Calculated properties

Within DFT (r2SCAN), NdTaO4 (neodymium tantalate) (C2/c) (remark: 4f moments left out) is found to have a net magnetization of 0.00 Bohr magnetons per atom. Within DFT (r2SCAN), CaGa2O7Sb2 (R32) is found to have a net magnetization of 0.00 Bohr magnetons per atom. Within DFT (r2SCAN), AgIn2Zr (P4/mmm) is found to have a net magnetization of 0.00 Bohr magnetons per atom. Within DFT (r2SCAN), CaCu4P2 (R-3m) is found to have a net magnetization of 0.00 Bohr magnetons per atom. Within HSE06+D3, Y2SiTe (R-3m) is found to have a net magnetization of 0.00 Bohr magnetons per atom. Ba3US7 (Imm2) was studied in DFT (r2SCAN) (remark: the magnetic order is undecided), where its net magnetization equals 0.18 Bohr magnetons per atom. Ba3NaO6Sb (R-3c) was studied in DFT (r2SCAN), where its net magnetization equals 0.00 Bohr magnetons per atom. Within r2SCAN+rVV10, IIrTe (Pmmn) is found to have a net magnetization of 0.00 Bohr magnetons per atom. Within r2SCAN+rVV10, AgHg2InSe4 (I-42m) is found to have a net magnetization of 0.00 Bohr magnetons per atom. Within DFT (r2SCAN), LiPd (P-6m2) is found to have a net magnetization of 0.00 Bohr magnetons per atom. Within r2SCAN+rVV10, FeCd11As24 (C222) is found to have a net magnetization of 0.00 Bohr magnetons per atom. BiO5SrV (P-1) was studied in r2SCAN+U, where its net magnetization equals 0.00 Bohr magnetons per atom.